Calculated properties

When the (11-20) facet of rhombohedral AlZn2Ba (R3m, rhombohedral) (8.7 Å thick) is calculated with r2SCAN, the calculated VBM–CBM gap is 0.00 eV. We ran HSE06 on the (101) facet of tetragonal InAu2 (I4/mcm, tetragonal) (11.4 Å thick) and found that its calculated VBM–CBM gap is 0.00 eV. We ran HSE06 on orthorhombic MnInScSe3 (Cmcm, orthorhombic) (remark: not the ground state; doubtful) and found that its calculated VBM–CBM gap is 0.41 eV. We ran HSE06 on a slab cut parallel to the (101) plane of SnV8 (t_film ≈ 12 Å, surface ∥ parent {310}_cubic, outermost Sn → Si) and found that its calculated VBM–CBM gap is 0.00 eV.